DFT results

HSE06 + Boltzmann transport with a constant mean free path run on orthorhombic CaPtSb (Pnma, No. 62), r2SCAN structure, axes b < a < c (remark: the same calculation in r2SCAN missed its lab check; a component's sign depends on the scattering that is assumed; so anisotropic that a polycrystal's value can lie far from the mean) finished: weak-field ordinary Hall coefficient at 295 K with the magnetic field along the a axis = 5.79 ×10⁻¹⁰ m³/C, low-field Hall coefficient R0 for H ∥ b at T = 295 K = -1.82 ×10⁻¹⁰ m³/C, weak-field ordinary Hall constant at 295 K for a c-axis field (positive if hole-like) = 3.31 ×10⁻¹⁰ m³/C, direction-averaged ordinary low-field Hall coefficient RH at 295 K (negative for electrons) = 2.42 ×10⁻¹⁰ m³/C
ωB97X-D3(BJ) run on the reactant complex of the gas-phase reaction HfCl4 + HOSiH2OSiH2OH → Hf(OSiH2OSiH2OH)Cl3 + HCl, singlet; second reactant: a molecular model of a pair of neighbouring silanols; surface modeled: silica finished: d(Hf–Cl) for the bond broken by the reaction = 2.43 angstrom, Mayer bond order of the reaction's scissile Hf–Cl bond = 0.90, d(H–O) for the bond broken by the reaction = 0.97 angstrom, Mayer bond order of the reaction's scissile H–O bond = 0.89, separation of the hafnium and oxygen atoms between which the reaction forms a bond = 2.32 angstrom, Hf-O Mayer bond order (bond formed by the reaction) = 0.34
PBE0-D3(BJ)/SMD//B3LYP-D4 run on aqueous oxidation of the Si-H bond of Si(OSiH3)3-H (a cluster model of silicon's native oxide) by HO2⁻, 3 further explicit waters, etchant at 1 mol/L, multistep oxidation (remark: this method missed its lab check) finished: Gibbs energy of activation at 25 °C taken as the largest increase from the reactants or any preceding minimum = 50.6 kJ/mol, common logarithm of the transition-state theory (TST) rate per bond per second in 1 molar etchant at 25 °C = 3.9
DLPNO-CCSD(T)/CBS//B3LYP-D4 plus ωB97M-V/SMD solvation run on SiH(SiH₃)₂-Cl + OH⁻ (Si-Cl cleavage in water, cluster model of halogen-etched Si), 3 further explicit waters, etchant at 1 mol/L, direct path with no adduct (remark: this method missed its lab check; rough, as its top isn't a saddle) finished: Gibbs energy of activation at 25 °C taken as the largest increase from the reactants or any preceding minimum = 43.8 kJ/mol, common logarithm of the transition-state theory (TST) rate per bond per second in 1 molar etchant at 25 °C = 5.1